{"compound": "Gd₂W₄O₁₅", "space_group": "No. 2", "method": "r²SCAN", "Gd 5d orbital occupancy per atom": 1.1, "occupied Gd 5d band centre relative to the VBM [eV]": -2.94, "Gd 4f orbital occupancy per atom": 7.0, "occupied Gd 4f band centre relative to the VBM [eV]": -2.14, "W 5d orbital occupancy per atom": 3.1, "occupied W 5d band centre relative to the VBM [eV]": -3.65}
{"compound": "TbNiAl₂", "space_group": "No. 63", "method": "r²SCAN", "elastic stiffness C11 [GPa]": 185, "elastic stiffness C12 [GPa]": 60.8, "elastic stiffness C13 [GPa]": 84.9, "elastic stiffness C22 [GPa]": 141, "elastic stiffness C23 [GPa]": 51.2, "elastic stiffness C33 [GPa]": 171}